Computed values

With DFT-PBEsol, we obtain for Ru5Pt in Pmmn a lowest optical phonon at the zone centre (negative if imaginary) of 80.69 cm⁻¹.